compound & symmetry & case & theory & remark & result \\
\hline
SrIrNiSb$_{2}$ & - & (100) film, ~11 Å thick, indexed on the ordered crystal's axes, outermost Ir replaced by Rh & DFT-PBEsol & - & density of states within about 0.2 eV of the Fermi level 0.655 states/eV per atom \\
Ti$_{3}$FeN (110) surface & Cmcm, orthorhombic & 11.4-Å-thick slab & DFT (LDA) & - & density of states within about 0.2 eV of the Fermi level 0.795 states/eV per atom \\
YbNi$_{4}$P$_{2}$ (001) surface & P4$_{2}$/mnm, tetragonal & 7.1-Å-thick slab & DFT-PBEsol & - & density of states within about 0.2 eV of the Fermi level 1.290 states/eV per atom \\
MgZrPdCu (110) surface & F$\bar{4}$3m, cubic & 6.8-Å-thick slab & optB88-vdW & doubtful & density of states within about 0.2 eV of the Fermi level 0.636 states/eV per atom \\
Ti$_{3}$MoSi$_{4}$ (010) surface & Cmc2$_{1}$, orthorhombic & 9.9-Å-thick slab & WC & - & density of states within about 0.2 eV of the Fermi level 0.765 states/eV per atom \\
Fe$_{2}$CoNi$_{3}$ & P$\bar{3}$m1, trigonal & - & HSEsol & - & density of states within about 0.2 eV of the Fermi level 0.641 states/eV per atom; spin polarisation near the Fermi level -68.69 %; largest spin moment on one atom 3.101 μB \\
YAgSn & P6$_{3}$mc, hexagonal & - & DFT-r2SCAN & - & density of states within about 0.2 eV of the Fermi level 0.145 states/eV per atom \\
TaSiP & - & (100) film, about 8 Å thick (on the ordered crystal's own axes) & PBEsol+SOC & - & density of states within about 0.2 eV of the Fermi level 0.432 states/eV per atom \\
ZrCd & P4/nmm & (001) surface, 8.9 Å film & DFT-HSE06 & - & density of states within about 0.2 eV of the Fermi level 1.148 states/eV per atom \\
Sc$_{2}$PdSi$_{2}$ (100) surface & P4/mbm, tetragonal & 9.5-Å-thick slab & DFT-r2SCAN & - & density of states within about 0.2 eV of the Fermi level 0.597 states/eV per atom \\
VMoRu (100) surface & P4/nmm, tetragonal & 12.1-Å-thick slab & DFT-r2SCAN & - & density of states within about 0.2 eV of the Fermi level 0.890 states/eV per atom \\
Ni$_{2}$SnTe$_{2}$ & P6$_{3}$/mmc, hexagonal & sheet, 1 monolayer & TM & - & density of states within about 0.2 eV of the Fermi level 0.523 states/eV per atom \\
TiAg & - & (101) film, ca. 14 Å thick, outermost silver exchanged for copper & DFT-r2SCAN & - & density of states within about 0.2 eV of the Fermi level 0.654 states/eV per atom \\
PdAgZn$_{2}$ & P4/mmm, tetragonal & - & v2-sregTM & - & density of states within about 0.2 eV of the Fermi level 0.344 states/eV per atom; mean Fermi velocity 8.870 10⁵ m/s \\
Fe$_{2}$Pt$_{3}$ & Fdd2, orthorhombic & - & DFT (LDA) & - & density of states within about 0.2 eV of the Fermi level 0.841 states/eV per atom; spin polarisation near the Fermi level -58.24 %; largest spin moment on one atom 2.988 μB \\
NiTi martensite (100) surface & - & 8.4-Å-thick slab & DFT-HSE06 & - & density of states within about 0.2 eV of the Fermi level 0.457 states/eV per atom \\
La2Sc3 & R-3m & (11-20) surface, 5.1 Å film & r2SCAN+SOC & - & density of states within about 0.2 eV of the Fermi level 1.684 states/eV per atom \\
SnMoSe$_{4}$ & Cm, monoclinic & sheet, 1 monolayer & DFT-HSE06 & - & density of states within about 0.2 eV of the Fermi level 0.232 states/eV per atom \\
CaNiGe (100) surface & P4/nmm, tetragonal & 8.3-Å-thick slab & DFT (LDA) & - & density of states within about 0.2 eV of the Fermi level 0.706 states/eV per atom \\
Ta2AuAl & P4/mmm & - & DFT (LDA) & - & density of states within about 0.2 eV of the Fermi level 0.533 states/eV per atom; mean Fermi velocity 4.138 10⁵ m/s \\
Ni$_{5}$Al & P$\bar{6}$2m, hexagonal & - & r2SCAN+rVV10 & - & density of states within about 0.2 eV of the Fermi level 1.088 states/eV per atom; spin polarisation near the Fermi level -58.18 %; largest spin moment on one atom 0.518 μB \\
PtVSe3Te & Pm, monoclinic & ultrathin sheet, 1 layer & rVV10 & - & density of states within about 0.2 eV of the Fermi level 0.416 states/eV per atom; spin polarisation near the Fermi level 68.94 %; largest spin moment on one atom 1.037 μB \\
IrZnGa (10$\bar{1}$0) surface & P$\bar{6}$2m, hexagonal & 14.4-Å-thick slab & DFT-HSE06 & - & density of states within about 0.2 eV of the Fermi level 0.319 states/eV per atom \\
PdNi$_{2}$B (001) surface & Cmcm, orthorhombic & 13.3-Å-thick slab & DFT-HSE06 & - & density of states within about 0.2 eV of the Fermi level 0.361 states/eV per atom \\